Simulation summary

Calculations on HgCdSeTe [P3m1, #156] (-3% equibiaxial strain in (0001), other strain components zero) with PBE+D3(BJ) yield an energy relative to the unstrained cell of 18.50 meV/atom and a mean in-plane stress, positive in tension of -3.257 GPa.

Calculations on GeSiO4 [P321, #150] ((0001)-plane biaxial strain: +2%) with rigid-ion Morse (force field) yield an energy relative to the unstrained cell of 6.019 meV/atom and a mean in-plane stress, positive in tension of 2.520 GPa.

With PBEsol, we obtain for SnTiPb2O6 [Pmm2, #25] ((100)-plane biaxial strain: +1%) an energy relative to the unstrained cell of 1.449 meV/atom and a mean in-plane stress, positive in tension of 2.011 GPa.

With PET-MAD-S 1.6 (machine-learned potential), we obtain for Pt3Ru7 [Amm2, #38] (+2.4% [001] uniaxial strain) an energy relative to the unstrained cell of 8.115 meV/atom and a uniaxial stress, positive in tension of 7.809 GPa.

Calculations on Ca2SnTeO6 [C2/m] (+1% biaxial strain in the (001) plane) with SevenNet-l3i5 (machine-learned potential) yield an energy relative to the unstrained cell of 1.610 meV/atom and a mean in-plane stress, positive in tension of 1.875 GPa.

With PBE, we obtain for a sheet of Hg6Si2O7 (+1.2% uniaxial strain along a shortest lattice vector) an energy relative to the unstrained cell of 0.046 meV/atom and a uniaxial stress, positive in tension of 0.138 N/m.

Calculations on Co6MoW [P-6m2, #187] ((0001)-plane biaxial strain: +1%) with PET-OMat-S (machine-learned potential) yield an energy relative to the unstrained cell of 3.479 meV/atom and a mean in-plane stress, positive in tension of 4.830 GPa.

Calculations on 1T-HfSe2 ((0001)-plane biaxial strain: +1.5%) with PBE+D3(BJ) yield an energy relative to the unstrained cell of 4.019 meV/atom and a mean in-plane stress, positive in tension of 2.001 GPa.